tetragonal AcBi2ClO4 (P4/mmm, tetragonal) by r2SCAN+rVV10 (remark: without LO-TO splitting) → ω_max(Γ) 510 cm-1